Calculated properties

Within r²SCAN, an In atom (bonded to 5 O; 2.80 Å from the defect) at an O vacancy (charge 0; the missing O was bonded to 2 In, 1 Ga and 1 Zn; nearest metals Ga at 1.5 Å, Zn at 2.2 Å, In at 2.3 Å, In at 2.8 Å and Ga at 3.3 Å) in amorphous InGaZnO4 (cooled at 270 K/ps) (remark: not checked against measurements; a learned potential made the glass; with the core hole its sign may differ) is found to have an initial-state indium 1s core-electron binding energy minus its mean value in the film without defects of 0.15 eV and an initial-state In 1s core-level binding energy shift relative to the same atom in the defect-free structure of 0.45 eV.